[LAK on r2SCAN geometries] amorphous In-Ga-Zn oxide (In:Ga:Zn = 1:1:2), O atom (bonded to 2 Ga; 3.14 Å from the defect) at an O vacancy holding one H (charge +1; as H on metal; the missing O was bonded to 1 In and 2 Zn; nearest metals Zn at 1.9 Å, Zn at 1.9 Å, In at 2.8 Å, Ga at 3.2 Å and Ga at 3.4 Å) (remark: such values missed their lab check; a learned potential made the glass; the sign means little, as η is near 1): quadrupole coupling C_Q of ¹⁷O = 4.31 MHz
[PBE0-D3(BJ)//ωB97X-D3(BJ)] the reactant complex of the gas-phase ligand exchange HfH2Cl2 + BH3 → HfH3Cl + BH2Cl, singlet (remark: not checked against measurements): enthalpy at 298 K relative to the separated reactants = -244.4 kJ/mol
[r2SCAN on HSE06 geometries] cubic yttrium sesquioxide (space group Ia-3, No. 206), copper replacing yttrium (CuY), charge +1, spin 1/2, on the Y site with 6 O at a mean 2.28 Å, about C1 symmetry, nucleus: Cu with 4 O at 1.86 to 1.91 Å, part of the defect, 3.23 Å from the atom with the most spin (remark: not checked against measurements): quadrupole coupling eQVzz/h of ⁶³Cu = 84.2 MHz
[DFT-HSE06] interstitial H near the Ge(001)/HfO2 interface, 0.4 Å into the Ge from interface 2, the lower (001) face of Ge against HfO2, bonded to 1 O at charge +1, bonded to 1 O at charge -1 (remark: one site in one model; one charge is only metastable; its rebonding leaves an atom further out short of a bond; its depth differs with its charge; this method missed its lab check): transition level above valence band of Ge (+1/0) = 2.82 eV, transition level below conduction band of Ge (+1/0) = -2.16 eV, transition level above valence band of amorphous HfO2 (+1/0) = 4.61 eV, transition level below conduction band of amorphous HfO2 (+1/0) = 0.94 eV